Calculated properties

Calculations on Ta5NbN6 (P-6) with DFT (r2SCAN) yield a room-temperature resistivity of 14.0 μΩ·cm. With DFT (r2SCAN), we obtain for tetragonal Nb3 Pt1 Rh2 (P4/mmm) an electronic density of states near the Fermi level (within about 0.2 eV) of 0.810 states/eV per atom, a polarization-averaged intraband plasma energy of 6.721 eV, a basal-plane Drude plasma energy ħω_p of 6.958 eV, a direction-averaged resistivity scaling figure of merit (ρ0λ) of 6.634 10⁻¹⁶ Ω m², a ρλ figure of merit for basal-plane transport of 6.233 10⁻¹⁶ Ω m² and a ρλ product along [001] of 7.615 10⁻¹⁶ Ω m².